Simulation summary

BiCrWO6 in P42nm was studied in r2SCAN+U, where its highest phonon frequency ω$_{max}$ equals 821 cm^-1, its mean phonon frequency equals 351 cm^-1, its Debye temperature Θ$_{D}$ based on the mean phonon frequency ⟨ω⟩ equals 673 K, its largest gap in the phonon spectrum equals 56 cm^-1, its ZPE equals 65.2 meV atom⁻¹ and its constant-volume specific heat capacity at 298 K equals 0.319 J g⁻¹ K⁻¹.
CrMn$_{5}$O$_{8}$ in #12 (T/K = 600) was studied in r2SCAN+U, where its a-axis phonon thermal conductivity κ$_{ph}$ equals 5.5 W m⁻¹ K⁻¹, its lattice thermal conductivity along the b axis equals 6.5 W m⁻¹ K⁻¹ and its κ$_{ph}$ ∥ c equals 6.7 W m⁻¹ K⁻¹.
Within r²SCAN, TbNaP$_{2}$S$_{6}$ in #2 (remark: 4f levels left out) is found to have a computed direct band gap of 2.98 eV.
Within r²SCAN, hexagonal GaYO$_{3}$ in #185 is found to have a single-axis rms displacement u$_{rms}$ (Y, 298 K) of 0.061 angstrom, a single-axis rms displacement u$_{rms}$ (Ga, 298 K) of 0.064 angstrom and a single-axis rms displacement u$_{rms}$ (O, 298 K) of 0.071 angstrom.
Within r²SCAN, X1-Nd$_{2}$SiO$_{5}$ (T/K = 600) is found to have a 100 × F$_{cubic}$/F$_{harmonic}$ at classical thermal displacements of 19, a percentage contribution of four-phonon processes to the scattering of heat-carrying phonons of 11 and a coherence contribution to lattice thermal conductivity in percent of 33.
Ga$_{2}$SrTe$_{4}$ in #66 was studied in r2SCAN and r2SCAN+rVV10, where its static dielectric constant ε$_{0}$ equals 12.2.
Within r2SCAN+rVV10, Rb2TeSe2 in Cmc21 is found to have a single-axis rms displacement u$_{rms}$ (Rb, 298 K) of 0.158 angstrom, a single-axis rms displacement u$_{rms}$ (Te, 298 K) of 0.135 angstrom and a single-axis rms displacement u$_{rms}$ (Se, 298 K) of 0.146 angstrom.
In$_{2}$TeO$_{6}$ in #58 (T/K = 300) was studied in r²SCAN, where its κ$_{ph}$ equals 12 W m⁻¹ K⁻¹, its lattice thermal conductivity κ$_{pure}$ of isotopically pure material equals 12 W m⁻¹ K⁻¹, its lattice thermal conductivity at a grain size of 100 nm equals 6.4 W m⁻¹ K⁻¹, its lattice contribution to the thermal diffusivity equals 5.2 mm²/s, its isochoric heat capacity Cv equals 2.32 MJ/(m³ K) and its heat-capacity-weighted phonon–phonon linewidth in per cent of frequency equals 1.4.